DFT results

Crystal, Space group, Functional, Wavelength of the reflectance dip [nm], Reflectance at the dip [%]
LaZn2GaGe, Imm2, DFT (r2SCAN), 520, 54
C22H16AgN2O8S8, P-1, r2SCAN+rVV10, 690, 6
SnY2Se, R-3m, r2SCAN+rVV10, 740, 36
Mg2Sc6ON, Fm-3m, DFT (r2SCAN), 460, 38
Ga2Pt2Ca, I4/mmm, DFT (r2SCAN), 580, 58
V2CaAs2, I4/mmm, DFT (r2SCAN), 530, 38
Mg2LaSi2, I4/mmm, DFT (r2SCAN), 440, 46
Sc3ZrAu4, R-3m, DFT (r2SCAN), 490, 27